Crystal & Symmetry & Case & Method & Remark & Result \\
\hline
tetragonal Ba$_{2}$FeNbO$_{6}$ (barium ferroniobate) & #123 & chlorine-for-oxygen substitution (ClO) (next to 1 Fe and 1 Nb), 16.7% Cl & r²SCAN & not the ground state; doubtful: a label or description may not fit the structure that was computed & ⟨d⟩ from the doped site to its 2 NNs 2.954 Å \\
triclinic TeSe$_{5}$ & #1 & bismuth-for-selenium substitution (BiSe) (site 3 of 5), 1 in 25 & PBEsol & doubtful: the cells may differ in a second way, such as a distortion that only some of them made, so their differences needn't come from the stated change & ⟨d⟩ from the doped site to its 2 NNs 2.861 Å \\
cinnabar mercury(II) telluride & #152 & vanadium-for-mercury substitution, 1 in 12 & PBE & - & ⟨d⟩ from the doped site to its 2 NNs 2.773 Å \\
cubic Ba$_{2}$ZrTiO$_{6}$ & #225 & chlorine-for-oxygen substitution (ClO), 1 in 24 & r²SCAN & - & ⟨d⟩ from the doped site to its 2 NNs 2.361 Å; change in average atomic volume 3.356 % \\